First-principles data

We ran PBEsol on the (010) surface of MoPt2-type VPt2 (Immm) (9.4 Å film) and found that its surface energy per unit area is 3.11 J m-2.